DFT results

r2SCAN+U run on Zn₂FeNpO₆ (P1̄) finished: Nv at 300 K = 1.8e+20 per cm³, valence-band separation Ev1 − Ev2 within the VBM spin channel = 1.78 eV, energy offset to the valence-band maximum of the other spin channel = 0.91 eV
r2SCAN+U+rVV10 run on CsCr(NH3)6(ClO4)2Cl2 (R-3) finished: Nv at 300 K = 1.2e+21 per cm³, valence-band separation Ev1 − Ev2 within the VBM spin channel = 0.00 eV, energy offset to the valence-band maximum of the other spin channel = 0.19 eV
r2SCAN meta-GGA run on K₄Np₃MoO₁₂ (Im3̄m) finished: Nv at 300 K = 4.9e+20 per cm³, valence-band separation Ev1 − Ev2 within the VBM spin channel = 0.02 eV, energy offset to the valence-band maximum of the other spin channel = 0.09 eV
r2SCAN+U+rVV10 run on Rb₂NiMnCl₆ (R3̄m) finished: Nv at 300 K = 2.8e+20 per cm³, valence-band separation Ev1 − Ev2 within the VBM spin channel = 0.00 eV, energy offset to the valence-band maximum of the other spin channel = 0.47 eV
r2SCAN+U run on RaNiAtO₆ (C2) finished: Nv at 300 K = 1.9e+20 per cm³, valence-band separation Ev1 − Ev2 within the VBM spin channel = 0.77 eV, energy offset to the valence-band maximum of the other spin channel = 0.60 eV
r2SCAN meta-GGA run on NaGd(SO₄)₂ (P2₁/m) finished: Nv at 300 K = 6.9e+20 per cm³, valence-band separation Ev1 − Ev2 within the VBM spin channel = 0.00 eV, energy offset to the valence-band maximum of the other spin channel = 0.01 eV
r2SCAN+U run on Li3MnFeO6 (C2) finished: Nv at 300 K = 1.7e+20 per cm³, valence-band separation Ev1 − Ev2 within the VBM spin channel = 0.06 eV, energy offset to the valence-band maximum of the other spin channel = 0.25 eV
r2SCAN meta-GGA run on MnV₄S₈ (F4̄3m) finished: Nv at 300 K = 1.5e+20 per cm³, valence-band separation Ev1 − Ev2 within the VBM spin channel = 0.00 eV, energy offset to the valence-band maximum of the other spin channel = 0.95 eV
r2SCAN+U run on CuNi2TeO6 (P1) finished: Nv at 300 K = 4.8e+20 per cm³, valence-band separation Ev1 − Ev2 within the VBM spin channel = 0.55 eV, energy offset to the valence-band maximum of the other spin channel = 0.44 eV
r2SCAN+U run on Ba₅SrLa₂Fe₄O₁₅ (Cc) finished: Nv at 300 K = 3.1e+20 per cm³, valence-band separation Ev1 − Ev2 within the VBM spin channel = 0.00 eV, energy offset to the valence-band maximum of the other spin channel = 0.04 eV
r2SCAN+U+rVV10 run on Rb₂CuCoBr₆ (P1̄) finished: Nv at 300 K = 2.6e+19 per cm³, valence-band separation Ev1 − Ev2 within the VBM spin channel = 0.34 eV, energy offset to the valence-band maximum of the other spin channel = 0.24 eV
r2SCAN+U run on Cs₂WOF₅ (I4mm) finished: Nv at 300 K = 1.5e+21 per cm³, valence-band separation Ev1 − Ev2 within the VBM spin channel = 2.90 eV